Computed values

compound	symmetry	system	method	remark	result
MoOI(ads) on Mo(111)	-	-	detailed balance with unit sticking on optB88-vdW//rev-vdW-DF2	the same calculation in rev-vdW-DF2 missed its lab check on binding energies	log₁₀ of the desorption rate coefficient in s⁻¹ at 200 °C -56.9; log₁₀ of the desorption rate coefficient in s⁻¹ at 300 °C -43.8; log₁₀ of the desorption rate coefficient in s⁻¹ at 400 °C -34.6
one Re atom on free-standing graphene with a hexavacancy (one ring removed)	-	at its adsorption site	r2SCAN+rVV10	-	Re Bader charge 1.17 e; shortest rhenium–carbon distance 2.14 Å
magnesia (MgO)	-	Cr-on-Mg substitution, defect charge +1, spin moment 3 μ_B, concentration 1·10²⁰ cm⁻³, neglecting scattering by free electrons and holes	PBEsol (partly with r2SCAN force constants) + T-matrix and Boltzmann transport	the same calculation in r2SCAN missed its lab check on dopants that give free carriers; the defect's scattering is probably a little low; leaves out scattering by the defect's spin or reorientation	lattice thermal conductivity at 300 K with defect scattering from force-constant changes only 50.4 W/(m·K)
Ru(0001) slab with an ordered (2×2) overlayer of O adatoms in threefold hcp positions (¼ monolayer)	-	F atom (bonded to Ru of the surface; one of 2 alike) of reacted F2 (split into 2 × F (on Ru)), areal coverage of 0.99 per square nanometer	r2SCAN ΔSCF on r2SCAN+rVV10 geometries	its lab check passed, but had no case like this; other products may be lower	binding energy E_b of the fluorine 1s level with respect to the Fermi energy after calibration to one experimental line 681.96 eV
amorphous InGaZnO_x (In/Ga/Zn molar ratio 2/1/3)	-	Zn atom (bonded to 4 O; to 3 O without the defect; 2.67 Å from the defect) at interstitial H (charge +1; as a hydroxyl; nearest metals Zn at 2.3 Å, Zn at 2.3 Å, Zn at 2.7 Å, Zn at 2.7 Å and Ga at 2.8 Å)	r²SCAN	not checked against measurements; a learned potential made the glass; without the cell's charged background, about 0.2 eV higher per unit of positive charge; with the core hole its sign may differ	initial-state contribution to the Zn 1s binding energy shift from the average over Zn atoms in the defect-free film 0.70 eV; initial-state Zn 1s core-level binding energy shift relative to the same atom in the defect-free structure -0.55 eV
gaseous SnCl3Br	-	name: bromotrichlorotin	binary-encounter-Bethe (BEB) theory on Hartree-Fock orbitals with an ωB97M-V threshold	not checked against measurements	total electron-impact ionization cross section Q_ion(100 eV) 14.9 Å²; total electron-impact ionization cross section Q_ion(200 eV) 11.4 Å²; total electron-impact ionization cross section Q_ion(500 eV) 6.46 Å²; total electron-impact ionization cross section Q_ion(1000 eV) 3.86 Å²
elementary step Ti(C₂H₄)Br₃* + * → TiBr₃* + C₂H₄* on Al-terminated Al₃Ti(110)	-	-	r2SCAN+rVV10//rev-vdW-DF2	this method puts whole depositions too far uphill; may include the slab's own magnetism; the program warned about an electronic state	reaction energy E_rxn, non-interacting separate adsorbates 0.37 eV
initially clean rutile TiO₂(110) with 2.6 O atoms per nm² each replaced by 2 Br atoms	-	removal of one surface atom as TiBr4(g), simulation cell with a 1.15 nm² cross-section parallel to the surface	r2SCAN+rVV10	not checked against measurements; a rebuilt layer, which a real surface needn't reach; an upper bound; sensitive to the slab's thickness	removal energy of the most easily removed site found, with surface species providing any ligands 4.20 eV
adsorbed PF₃ on Co/Si-terminated CoSi(100)	-	-	r2SCAN+rVV10//rev-vdW-DF2	the same calculation in rev-vdW-DF2 missed its lab check; the slab's lower magnetic state isn't used	E_ad (negative = bound) -2.22 eV; formation energy (gas-phase references: HF, PH₃, H₂) -3.62 eV
fluorinated wurtzite ZnO(10-10), with 11.9 F per nm²	-	ligand transfer F* + NbCl5 → Cl* + NbFCl4, which hands Cl to a top Zn atom (originally bonded to 4 F and 1 O), 1.34 nm² cell	r2SCAN+rVV10	not checked against measurements; a ligand has nearly transferred in the adsorbed state; the surface is metastable, as it has a lower form	pre-reaction adsorption energy, negative for a bound state -1.73 eV
cyclo[C(CHCH₃)CHCHCHCH]* + O* → cyclo[C(CHCH₂)CHCHCHCH]* + OH* on Rh(211)	-	-	harmonic transition-state theory on optB88-vdW//rev-vdW-DF2	the same calculation in rev-vdW-DF2 missed its lab check on barriers	log10 of the forward rate constant in site⁻¹ s⁻¹ at 200 °C and unit coverages 0.5; log10 of the forward rate constant in site⁻¹ s⁻¹ at 300 °C and unit coverages 2.5; log10 of the forward rate constant in site⁻¹ s⁻¹ at 400 °C and unit coverages 4.0; log10(k_rev/s⁻¹) at 300 °C, per site at unit coverages -1.0
HfO₂:Al,Ta (12.5 and 12.5 cat%, respectively) in the monoclinic P21/c phase	-	no applied stress, one SQS realization with cell contents Hf₂₄Al₄Ta₄O₆₄	LDA	not checked against measurements	shortest pseudocubic lattice parameter 4.992 Å; pseudocubic lattice parameter b_pc, with a_pc ≤ b_pc ≤ c_pc 5.040 Å; longest edge of the pseudocubic cell 5.208 Å
gaseous Nb(NtBu)F	-	name: (tert-butylimido)fluoroniobium	binary-encounter-Bethe (BEB) theory on Hartree-Fock orbitals with an ωB97M-V threshold	not checked against measurements; Hartree-Fock's electronic state may differ from DFT's	total electron-impact ionization cross section Q_ion(50 eV) 16.8 Å²; total electron-impact ionization cross section Q_ion(70 eV) 17.9 Å²; total electron-impact ionization cross section Q_ion(100 eV) 17.6 Å²; total electron-impact ionization cross section Q_ion(200 eV) 14.3 Å²; total electron-impact ionization cross section Q_ion(500 eV) 8.54 Å²; total electron-impact ionization cross section Q_ion(1000 eV) 5.22 Å²
wurtzite Al0.75Sc0.25N with O on 6.25% of the anion sites and compensating vacancies on 2.08% of the cation sites	-	(0001) film at +2% biaxial strain, one quasi-random Al35Sc12N45O3 cell	LDA	not checked against measurements	c-axis longitudinal acoustic velocity with piezoelectric stiffening 8.66 km/s
amorphous In-Ga-Zn oxide (In:Ga:Zn = 4:2:3)	-	nearest metal to an H on metal at an O vacancy holding two H (charge 0)	r²SCAN	such values missed their lab check, which had only other elements; a learned potential made the glass	mean absolute ¹¹⁵In NQCC (C_Q) for 8 sites occupied by In 219 MHz; lowest absolute value of C_Q(¹¹⁵In) across 8 sites occupied by indium 76 MHz; ¹¹⁵In C_Q magnitude (max. of 8 In sites) 305 MHz; 1σ width of the distribution of indium-115 quadrupolar coupling (C_Q) magnitudes over 8 In sites 80 MHz
amorphous In-Ga-Zn oxide (In:Ga:Zn = 2:2:1)	-	Ga atom (bonded to 4 O; 2.96 Å from the defect) at interstitial H (charge +1; as a hydroxyl; nearest metals In at 2.3 Å, In at 2.6 Å, In at 2.7 Å, In at 2.7 Å and Ga at 3.0 Å)	r²SCAN	such values missed their lab check; a learned potential made the glass; includes a lasting rearrangement of the glass	quadrupole interaction constant C_Q of the ⁷¹Ga nucleus 19.5 MHz; asymmetry η_Q of the quadrupole coupling tensor 0.80
gaseous SiPhF2	-	name: difluoro(phenyl)silicon	PBE0-D3(BJ)//ωB97X-D3(BJ)	not checked against measurements	VIE 8.37 eV; ionization energy (adiabatic) 7.13 eV; electron affinity at the fixed neutral geometry 1.12 eV; adiabatic electron affinity 1.74 eV; anion VDE 2.45 eV
amorphous InGaZnO4	-	O atom (bonded to 3 Ga; to 1 In and 2 Ga without the defect; 3.70 Å from the defect) at an O vacancy holding one H (charge -1; as H on metal; the missing O was bonded to 3 In and 1 Ga; nearest metals Ga at 1.5 Å, Zn at 1.9 Å, Ga at 2.2 Å, Zn at 3.2 Å and Ga at 3.3 Å)	r²SCAN	such values missed their lab check; a learned potential made the glass; metals trap two of the electrons, and in HSE06 such forms are almost never as stable as charge +1	oxygen-17 quadrupolar coupling C_Q 4.51 MHz; asymmetry η_Q of the quadrupole coupling tensor 0.34
SiI₂/C49-TiSi₂(021) (Si-terminated, a < c < b)	-	-	r2SCAN+rVV10//rev-vdW-DF2	the same calculation in rev-vdW-DF2 missed its lab check; an adsorbate has partly split; some starts fell apart, so it may be short-lived	E_ad (negative = bound) -2.58 eV; formation energy (gas-phase references: HI, SiH₄, H₂) -2.40 eV
an O vacancy near the interface of Hf0.5Zr0.5O2/SiO2 on Si(001)	-	0.8 Å into the amorphous SiO2 from interface 3, the second interface of SiO2 with Hf0.5Zr0.5O2, at a site bonded to 1 Hf + 1 Si + 1 Zr	HISS	one site in one model; one charge is only metastable; the defect moves or rebonds away from this site; not converged with the cell's size; the same calculation in HSE06 missed its lab check	Fermi energy relative to the Si VBM at which charge states +1 and 0 are equally stable -0.48 eV
isolated iridium atom on a free-standing hexagonal BN monolayer with a single nitrogen vacancy	-	adsorption from the upper side, relaxed	r2SCAN+rVV10	-	Ir Bader charge -1.16 e; Hirshfeld moment on Ir 0.00 μB; total spin moment of the cell 0 μB; shortest iridium–boron distance 1.96 Å
rutile SnO2	P42/mnm	S on O's site, charge 0, atom: Sn with 5 O at 1.94 to 2.12 Å and 1 S at 2.31 Å, 2.3 Å from the defect	HSE06 ΔSCF on r2SCAN geometries	such values missed their lab check, which had only other elements	Sn 3d core-level shift relative to the perfect crystal -0.06 eV
amorphous gallium-zinc oxide (1:1 Ga:Zn)	-	O atom (bonded to 2 Ga and 1 Zn; 3.84 Å from the defect) at interstitial H (charge +1; as a hydroxyl; nearest metals Ga at 2.4 Å, Ga at 2.5 Å, Ga at 2.5 Å, Zn at 2.6 Å and Zn at 2.7 Å)	HSE06 on r2SCAN geometries	such values missed their lab check; a learned potential made the glass	oxygen-17 quadrupolar coupling C_Q -3.56 MHz
aqueous cleavage of the Si-Si bond of Si(BH3⁻)(SiH3)(OH)-SiH3 (a cluster model of silicon with boron) by F⁻	-	direct mechanism with no adduct intermediate, 3 additional explicit waters, etchant concentration 1 mol/L	PBE0-D3(BJ)/SMD//B3LYP-D4	this method missed its lab check; continuum solvation is poor at so high a charge	ΔG‡ at 25 °C (maximum rise in G from the reactants or any prior minimum) 91.5 kJ mol⁻¹; log10 of the Eyring rate constant per bond (s⁻¹) at 25 °C and 1 M etchant -3.2
monoclinic ZrO2	P21/c	vacancy of Zr, charge -1, spin 1/2, about C1 symmetry, nucleus: O with 1 O at 1.31 Å and 1 Zr at 2.75 Å, part of the defect and with the most spin	HSE06	the state is in doubt	principal component of A(¹⁷O) with the smallest absolute value 55.3 MHz; intermediate-magnitude principal value of the ¹⁷O hyperfine tensor 59.4 MHz; oxygen-17 hyperfine interaction tensor eigenvalue farthest from zero -268 MHz; A_iso^core(¹⁷O) 90.8 MHz
La at Zr's lattice site in an m-ZrO₂(010) stack between TiN(001) electrodes, excess O 5.5 nm⁻²	-	2.8 Å from the electrode surface plane at interface 1, coordinated by 7 O, 9.2×10¹³ cm⁻²	LAK	one site in one model; includes a wider rearrangement of the stack; another form of the defect shifts it differently; only its sign was checked against measurements	shift in electron barrier height (positive if the EWF increases) 0.25 eV
α-cristobalite SiO2(101) with 4.9 single silanols per nm²	-	C atom (in C8H12HfNO2; bonded to H, 2 C and Hf; one of 5 alike) of the adsorbed product of the step O-Hf(C5H5)(NMe2)2* + HCOOH → O-Hf(C5H5)(NMe2)(O2CH)* + HNMe2 (earlier: HfCp(NMe2)3 binds at O-H and loses NMe2 as HNMe2), coverage 0.61 per nm²	PBEsol ΔSCF on r2SCAN+rVV10 geometries	not checked against measurements; the product may have lower forms	C 1s core-level shift (CLS) referenced to the C atom with H, 2 C and Hf neighbors in an isolated HfCp(NMe2)3 molecule 0.38 eV
reaction Ti(cyclo[CCHCHCHCH])(Cp)* → Ti(Cp)* + cyclo[CCHCHCHCH]* on Si-terminated TiSi(210) (axes b < c < a)	-	-	harmonic transition-state theory on RPBE//rev-vdW-DF2	-	log10 k_f(200 °C) in s⁻¹ 9.0; log10 k_f(300 °C) in s⁻¹ 9.6; log10 k_f(400 °C) in s⁻¹ 10.1; log10(k_rev/s⁻¹) at 300 °C, per site at unit coverages 9.2
Pca2₁ HfO₂ with 9.38% Ba on cation sites, compensated by vacancies on 4.69% of O sites	-	fully relaxed, one Hf₂₉Ba₃O₆₁ special quasirandom structure (SQS), single-domain, x_1 along the long axis and x_3 along P, with P referenced to fluorite	HSE06	not checked against measurements; a more distorted form of the stress-free polar phase is lower	piezo coefficient d33 -4.4 pm/V; piezo coefficient d31 -7.4 pm/V; piezo coefficient d32 -3.4 pm/V; piezo coefficient d15 -7.4 pm/V; piezo coefficient d24 2.4 pm/V; d33,f piezo coefficient of a clamped thin film (c-axis direction) -6.91 pm/V
adlayer of acac on Si-terminated NiSi2(111)	-	1.54 nm² cell, acac: acetylacetonate	optB88-vdW//rev-vdW-DF2	not checked against measurements; lies above a mixture of thinner and denser layers in rev-vdW-DF2	coverage-dependent average formation energy per adsorbate, θ = 3.3 nm⁻², relative to CH₄, H₂O and H₂ in the gas phase 4.02 eV
amorphous Al₂O₃ surface with an OH density of 7.2 nm⁻²	-	reaction O-[C4H12NSi]* + MoF6 → O-MoF5* + [C4H12NSi]F at a full inhibitor layer of bis(dimethylamino)dimethylsilane (bound by SiMe2(NMe2)2 + H* → SiC4H12N* + C2H7N; 1.8 per nm²), cell footprint 1.11 nm², gas pressure set to 10 Pa	transition-state theory on rev-vdW-DF2//r2SCAN+rVV10	not checked against measurements; an unconfirmed saddle; one patch of a glass that a learned potential made; the slab has a lower form; with estimated vibrations	log10 of the net rate per site in s⁻¹ at 250 °C, ignoring competing reactions -3.8; log10 of the net rate per site in s⁻¹ at 400 °C, ignoring competing reactions -3.1; log10 of the net rate per site in s⁻¹ at 550 °C, ignoring competing reactions -2.6
loss of CO from BH(CO) to give BH in the gas phase	-	-	ωB97M-V//ωB97X-D3(BJ)	not checked against measurements	bond strength (BDE, 0 K) 1.92 eV